Simulation summary

the gas-phase dissociation HfCl(OH)2 → HfCl(OH) + OH by PBE0-D3(BJ)//ωB97X-D3(BJ) (remark: not checked against measurements; the spin-orbit correction may lower a closed shell slightly too much) → bond cleavage energy at 0 K 5.63 eV
amorphous TiO₂ film surface with an areal OH density of 4.1/nm², reaction Ru(tmm)(CO)3 → Ru(tmm)(CO)2* + CO (Ru(tmm)(CO)3 = tricarbonyl(trimethylenemethane)ruthenium) at a full inhibitor layer of acetic acid (bound by AcOH + OH* → C2H3O2* + H2O; 4.1 per nm²), less one molecule per cell,, supercell area 1.46 nm², p_gas = 10 Pa by transition-state theory on rev-vdW-DF2//r²SCAN+rVV10 (remark: not checked against measurements; from a constrained structure, not a true saddle; one patch of a glass that a learned potential made; with estimated vibrations) → lg(k/s⁻¹) for the reaction starting from the adsorbed state, 250 °C -3.3
indium zinc oxide (amorphous, 1 In per 3 Zn), Zn atom (bonded to 4 O; to 5 O without the defect; 2.07 Å from the defect) at an O vacancy (charge 0; the missing O was bonded to 1 In and 3 Zn; nearest metals Zn at 1.7 Å, In at 1.9 Å, Zn at 2.1 Å, Zn at 2.4 Å and Zn at 3.2 Å) by HSE06 on r²SCAN geometries (remark: such values missed their lab check; a learned potential made the glass; it may ionize in a larger cell; the sign means little, as η is near 1) → C_Q(⁶⁷Zn) 25.0 MHz
alpha-ThSi2-type LaSi₂ by PBEsol (remark: not checked against measurements) → G/A (ballistic) across (001) 0.620 ×10¹⁵ S/m², G/A (ballistic) across (100) 0.615 ×10¹⁵ S/m², G/A (ballistic) across (110) 0.623 ×10¹⁵ S/m², G/A (ballistic) across (101) 0.613 ×10¹⁵ S/m², G/A (ballistic) across (111) 0.624 ×10¹⁵ S/m², direction-averaged specific Sharvin conductance 0.628 ×10¹⁵ S/m²
cleavage of free CClBr⁺ into CBr and Cl with the charge retained on the Cl fragment by ωB97M-V//ωB97X-D3(BJ) (remark: not checked against measurements) → energy change on dissociation at 0 K 7.44 eV
rock salt AlN with Zn on 16.7% of the cation sites and Ta on 8.33% of the cation sites, stress-free, one quasi-random Al36Zn8Ta4N48 cell by r²SCAN+rVV10 → CN_eff(Al) 5.8, mean bond length at Al sites 2.034 Å, CN_eff(Ta) 5.7, mean bond length at Ta sites 2.066 Å, CN_eff(Zn) 5.7, mean bond length at Zn sites 2.140 Å
amorphous HfO2 with 6.7 OH per nm², reaction O-H* + Hf(MeCp)2Me(OMe) → O-Hf(MeCp)2(OMe)* + CH4 (Hf(MeCp)2Me(OMe) = methoxo(methyl)bis(methylcyclopentadienyl)hafnium) at a full inhibitor layer of aniline (bound by aniline + OH* → C6H6N* + H2O; 4.2 per nm²), less one molecule per cell,, 1.19 nm² cell by HSE06-D3(BJ)//r²SCAN+rVV10 (remark: not checked against measurements; a surface atom is drawn up, over an unknown barrier; one patch of a glass that a learned potential made) → E(adsorbed products) − E(separated reactants) -0.55 eV, reaction energy from the separated reactants to the separated products -0.64 eV
gas-phase reaction Ta(tBu)F4 → TaHF4 + Me2C=CH2 by transition-state theory on ωB97M(2)//PBE0-D3(BJ) (remark: not checked against measurements) → base-10 logarithm of the high-pressure limiting rate constant (in s⁻¹) at 200 °C -2.7, base-10 logarithm of the high-pressure limiting rate constant (in s⁻¹) at 300 °C 0.0, base-10 logarithm of the high-pressure limiting rate constant (in s⁻¹) at 400 °C 1.9
single Al adatom on free-standing pristine monolayer 1H-WSe₂ under 4% biaxial tensile strain, adsorption site, 81-atom periodic sheet by HSE06+rVV10 on r²SCAN+rVV10 geometries (remark: the spin state depends on the k-mesh) → HOMO level, with the atom-side vacuum level as zero -4.32 eV, LUMO energy referenced to vacuum at the atom-bearing face -4.04 eV
NiAl (space group Pm-3m), free-standing 1.29 nm thick (100) film, 9 atomic layers, both faces Al-terminated, with 6.1 H atoms/nm² adsorbed in an ordered layer on the top face, 300 K, current along [010], by projection on atomic spheres by r2SCAN → proportion of the total ballistic conductance G_bal in the hydrogen adlayer 0.2 %, fraction of the ballistic conductance carried by layer 1 from the top (Al) 2.7 %, fraction of the ballistic conductance carried by layer 2 from the top (Ni) 23.4 %, fraction of the ballistic conductance carried by layer 3 from the top (Al) 2.2 %, fraction of the ballistic conductance carried by layer 4 from the top (Ni) 24.4 %, fraction of the ballistic conductance carried by layer 5 from the top (Al) 2.1 %
α-BeO, hydrogen interstitial defect, charge state -1, free-carrier scattering neglected, defect concentration 1 × 10²⁰ cm⁻³, T = 300 K, RTA by r²SCAN + T-matrix and Boltzmann transport (remark: this method missed its lab check on dopants that give free carriers; the defect's scattering is probably a little low) → phonon frequency f_50 at 50% of the accumulated κ_ph 7.2 THz, phonon MFP Λ at κ_cum/κ_L = 50% 71 nm
amorphous In-Ga-Zn-O (In:Ga:Zn = 1:1:4), O atom (bonded to 1 In and 3 Zn; 3.97 Å from the defect) at an O vacancy holding one H (charge +1; as H on metal; the missing O was bonded to 1 Ga and 3 Zn; nearest metals Ga at 1.7 Å, Zn at 1.9 Å, Zn at 2.5 Å, Zn at 2.6 Å and Zn at 3.2 Å) by r2SCAN (remark: not checked against measurements; a learned potential made the glass; includes a lasting rearrangement of the glass; without the cell's charged background, about 0.2 eV higher per unit of positive charge; with the core hole its sign may differ) → initial-state ΔBE(O 1s) vs. the O mean in the defect-free film 0.27 eV, ΔE_B(O 1s, initial state) with respect to the same site in the defect-free cell 0.29 eV
α-Ga₂O₃, phosphorus atom occupying an oxygen lattice site by HSE06 (remark: an unsure finite-size correction; the host's gap may be too narrow; not checked against measurements) → (7+/5+) thermodynamic transition level above the valence band edge 2.03 eV, (7+/5+) thermodynamic transition level below the conduction band edge 2.61 eV
gas-phase reaction SiCl(CH3)3 + Si(O)(OSiH3)3 → SiCl(CH2)(CH3)2 + Si(OH)(OSiH3)3, second reactant: a molecular model of a non-bridging oxygen, which is an Si-O radical; surface modeled: silica by transition-state theory with Eckart tunneling on PBE0-D3(BJ)//ωB97X-D3(BJ) (remark: not checked against measurements; overstated, as the saddle lies below the reactants) → log₁₀ of the rate coefficient in cm³ molecule⁻¹ s⁻¹ at 100 °C in the high-pressure limit -13.2, log₁₀ of the rate coefficient in cm³ molecule⁻¹ s⁻¹ at 200 °C in the high-pressure limit -13.9, log₁₀ of the rate coefficient in cm³ molecule⁻¹ s⁻¹ at 300 °C in the high-pressure limit -14.4, log₁₀ of the rate coefficient in cm³ molecule⁻¹ s⁻¹ at 400 °C in the high-pressure limit -14.7
hydrogenated amorphous silicon nitride (SiN:H) with 20% H (modelled as Si44N62H26), one Xe atom, at one cell's bottleneck, in a ring of 7 Si and 7 N atoms, centred 1.38 Å from the nearest atom of the undisturbed glass, closest contact Xe to H 2.28 Å, at the transition state by r²SCAN+rVV10 (remark: the glass is a bond-switching model; bonds of the glass change) → ω_harm of the guest (highest mode, fixed host) 210 1/cm, 2nd highest harmonic frequency from the guest-only partial Hessian 140 1/cm
reaction cyclo[C(CH3)CH2CH2CHCH]* → MeCpH* + H* on Al/Sc-terminated Al3Sc(111), MeCpH: 1-methylcyclopentadiene by RPBE//rev-vdW-DF2 (remark: not checked against measurements) → reaction energy for separately adsorbed reactants and products 0.13 eV